{"compound": "rhombohedral InN5Sc4", "space_group": "R-3m", "system": "-1.5% (0001) biaxial strain", "method": "PET-MAD-S 1.6 (machine-learned potential)", "E_strain [meV atom⁻¹]": 7.822, "mean in-plane normal stress in the tension-positive convention [GPa]": -7.478}
{"compound": "orthorhombic FeLi2O3Rb", "space_group": "Cmcm", "method": "PBE+U", "calculated gap between occupied and unoccupied bands at the sampled k-points (may overestimate the band gap, reported as 0 below 0.1 eV) [eV]": 3.01}
{"compound": "wurtzite GeC", "space_group": "P63mc", "system": "started as wurtzite", "method": "r²SCAN", "formation energy per atom [eV atom⁻¹]": 0.32}
{"compound": "tetragonal AgCl8CuSc2", "space_group": "P-4", "method": "GGA-PBE", "cell volume per atom [Å^3/atom]": 31.4}